Within DFT (LDA), ScLa2FeO6 [R-3] (remark: not the ground state) is found to have a hole eff. mass (directional harmonic avg.) of 1.108 mₑ and a maximum local spin moment of 4.099 Bohr magnetons.

Within DFT-PBEsol, ordered CdZnSn0.5Ge0.5O4 [Pmm2] (remark: doubtful) is found to have a hole eff. mass (directional harmonic avg.) of 2.992 mₑ.

Within r2SCAN+D3(BJ), BiS3Sb [Cm] is found to have a hole eff. mass (directional harmonic avg.) of 2.067 mₑ.

Within DFT-PBEsol, GeO8Si2Ti [C2] (remark: doubtful) is found to have a hole eff. mass (directional harmonic avg.) of 2.451 mₑ.